Simulation summary

compound	system	functional	remark	result
H/Ru(0001) (1 ML, fcc hollow)	C atom (in C5H9N2, which has no bond to the surface; bonded to H and 2 N) of reacted 1,3-dimethylimidazol-2-ylidene (turned into C5H9N2 (with H from the slab, with no bond to the surface)), areal coverage of 0.99 per square nanometer	RPBE ΔSCF on r²SCAN+rVV10 geometries	its lab check passed, but had no case like this; other products may be lower; a charge-transfer final state, so the main line may lie higher	binding energy of the C 1s photoemission line (zero at the Fermi level, calibrated using one measured line) 286.81 eV
amorphous InGaZnO4 of low density (5.24 g/cm³)	O atom (bonded to 1 In and 2 Zn; to 1 In, 2 Ga and 1 Zn without the defect; 2.73 Å from the defect) at an O vacancy (charge 0; the missing O was bonded to 2 In and 2 Zn; nearest metals In at 1.8 Å, In at 2.2 Å, Zn at 2.5 Å and Zn at 2.6 Å)	LAK on r²SCAN geometries	such values missed their lab check; a learned potential made the glass	¹⁷O quadrupolar coupling constant C_Q 4.16 MHz